Formula, Symmetry, Functional, Frequency of the strongest infrared line [cm⁻¹], Strength of the strongest infrared line [km/mol per formula unit], Strength per volume of all the infrared lines [km/mol per Å³], Share of the strongest infrared line in the strength of all [%], "Highest vibration at Γ, without the longitudinal shift [cm⁻¹]"
Mn₂CrI₄Br₂, "C2/m, #12", r2SCAN, 129, 370, 3.40, 36, 222